{"compound": "Ru2VGe(331) surface", "space_group": "Fm-3m", "method": "r2SCAN+rVV10", "work function φ [eV]": 4.38}
{"compound": "NbNi2Cu(101) surface", "space_group": "I4/mmm", "system": "spin-paired calculation", "method": "DFT (r2SCAN)", "work function φ [eV]": 4.82}
{"compound": "Ti12Rh8Au5(001) surface", "space_group": "I4/mmm", "method": "DFT (r2SCAN)", "work function φ [eV]": 4.15}
{"compound": "Na2Cd", "space_group": "P63/mmc", "system": "(10-13) surface", "method": "r2SCAN+rVV10", "work function φ [eV]": 2.58}
{"compound": "FeSi (iron monosilicide)", "space_group": "Pnma", "system": "(101) surface", "method": "DFT (r2SCAN)", "work function φ [eV]": 4.87}
{"compound": "YCuAs2(102) surface", "space_group": "P4/nmm", "method": "r2SCAN+rVV10", "work function φ [eV]": 4.03}
{"compound": "BaCu4O4(001) surface", "space_group": "P4/nbm", "method": "DFT (r2SCAN)", "work function φ [eV]": 4.59}
{"compound": "NiScO3", "space_group": "P21/c", "system": "(11-2) surface", "method": "DFT (r2SCAN)", "work function φ [eV]": 6.09}